With DFT-r2SCAN, we obtain for Bi2AcCs3Se6 (C2/m, monoclinic) a band gap Eg neglecting spin-orbit coupling (r2SCAN) of 2.38 eV.